Calculations on In8P7As in P3m1 with LDA (remark: doubtful: it includes the strain energy of another functional's geometry) yield an E_form of -0.20 eV atom⁻¹.
Calculations on cubic LiTaOsSi in F-43m with PBE0 yield a theoretical direct band gap of 3.024 eV.
With r²SCAN, we obtain for Sr6Mg3ZnCu2 in Cmmm a cell volume per atom of 31.8 Å³/atom.
Calculations on rhombohedral CaRhZn2 in R3m with r²SCAN yield a cell volume per atom of 20.3 Å³/atom.
Calculations on cubic Sr2ScSbO6 in Fm-3m with vdW-DF3-opt1 yield an electron band mass of 0.58 m₀.
Calculations on trigonal K3H2Br in P-3m1 with PBEsol+D3(BJ)-ATM (remark: doubtful) yield a hole eff. mass (directional harmonic avg.) of 2.500 m₀.
With PBEsol, we obtain for RbSrMg4 in F-43m (on the lattice of BaSrMg4) an electron-phonon mass enhancement parameter λ of 0.403 and an electron MFP at 300 K of 6.552 nm.
Calculations on rhombohedral KInCl3 in R3 (+0.5% (0001) biaxial strain) with r²SCAN (remark: without LO-TO splitting) yield a highest Γ-point phonon frequency of 259 cm⁻¹.
With PBEsol, we obtain for monoclinic RbVOBr2Cl2 in C2 an E_form of -1.56 eV atom⁻¹.
With HSE06, we obtain for orthorhombic ordered In0.25Al0.75N in Amm2 (biaxially strained by +3% in the (001) plane, cell otherwise fixed) a theoretical direct band gap of 2.907 eV.
Calculations on tetragonal Nb5In in P4/mmm with AM05 yield a cell volume per atom of 18.0 Å³/atom.
Calculations on CrMoNi10 in I4/mmm with PBEsol+DMFT yield a largest long-lived d-shell local moment in the paramagnetic state of 0.515 Bohr magnetons, a highest instantaneous on-site magnetic moment of the d electrons of 2.085 Bohr magnetons and a quasiparticle mass renormalisation of 2.029.
Calculations on CsRbCaBrI3 in Imm2 with MS-B86bl (remark: doubtful) yield a hole eff. mass (directional harmonic avg.) of 2.377 m₀.
Calculations on rhombohedral KRhSe2 in R-3m with PET-OMat-S (machine-learned potential) yield an E_form of -0.71 eV atom⁻¹.
With PBEsol, we obtain for orthorhombic NiTeSe in Pmn21 (in the unit cell of PdTeSe) an electron-phonon mass enhancement parameter λ of 0.514 and an electron MFP at 300 K of 4.008 nm.
With HSE06, we obtain for RaAlInTe4 in I222 (+2.4% uniaxial strain along [100], other dimensions held) a lowest zone-centre optic mode frequency (negative when imaginary) of 26.30 cm⁻¹.